{"formula": "orthorhombic MgRb₂ICl₃", "sg": "Immm", "xc": "PBEsol", "direction-averaged hole mass mh (harmonic mean) [mₑ]": 1.232, "highest Γ-point phonon frequency of the simulation cell [cm⁻¹]": 264.4}
{"formula": "tetragonal IrLiTl₂Cl₆", "sg": "I4/m", "xc": "SG4", "direction-averaged hole mass mh (harmonic mean) [mₑ]": 1.724}
{"formula": "monoclinic Pt₂Sn₂S₇Te", "sg": "Cm", "xc": "r²SCAN", "direction-averaged hole mass mh (harmonic mean) [mₑ]": 0.420}
{"formula": "Ca2Cd2AsS2Cl", "sg": "Imm2", "xc": "WC", "remark": "doubtful", "direction-averaged hole mass mh (harmonic mean) [mₑ]": 0.968}
{"formula": "orthorhombic GaIn₅P₆", "sg": "C222", "xc": "LDA", "direction-averaged hole mass mh (harmonic mean) [mₑ]": 0.097}
{"formula": "tetragonal ZrBa₂S₂Se₂", "sg": "I4/mmm", "xc": "r²SCAN", "remark": "doubtful", "direction-averaged hole mass mh (harmonic mean) [mₑ]": 0.856}
{"formula": "orthorhombic Na₃H₂F", "sg": "Immm", "xc": "r2SCAN+SOC", "direction-averaged hole mass mh (harmonic mean) [mₑ]": 1.733}
{"formula": "tetragonal BiCa₂K₂As", "sg": "P4mm", "xc": "PBEsol", "remark": "doubtful", "direction-averaged hole mass mh (harmonic mean) [mₑ]": 1.817}
{"formula": "monoclinic GaSeBr", "sg": "P2₁/m", "xc": "SCAN", "direction-averaged hole mass mh (harmonic mean) [mₑ]": 0.801}
{"formula": "K2HgCl4", "sg": "C2/m", "xc": "PBEsol", "remark": "doubtful", "direction-averaged hole mass mh (harmonic mean) [mₑ]": 1.480}
{"formula": "monoclinic InLuF₄", "sg": "C2/c", "xc": "r²SCAN", "direction-averaged hole mass mh (harmonic mean) [mₑ]": 1.141}
{"formula": "trigonal SnSrSO₆", "sg": "P312", "xc": "r²SCAN", "remark": "doubtful", "direction-averaged hole mass mh (harmonic mean) [mₑ]": 4.584}